At the r²SCAN+SOC level, VZnCd2Ga3 (C2/m) shows an E_f of 0.0 eV/atom. At the HSE06 hybrid DFT level, a substitutional S impurity at the Br site (SBr) in a sheet of Br2SeSr2 (1 in 14) shows a unit cell dimension a of 4.518 angstrom, a thickness t measured between outermost atomic centres of 6.761 angstrom, a ⟨d⟩ from the doped site to its 3 NNs of 2.919 angstrom and a change in the in-plane area per atom of 0.415 %. At the HLE17 level, a (010)-oriented surface of AgBiSe3Sr (P21/m) (8.4 Å film) shows an electron affinity of 4.6 eV. At the HSE06 hybrid DFT level, a (010)-oriented surface of AsCdPSi (Cc) (8.1 Å film) shows a computed E_g^dir of 1.482 eV.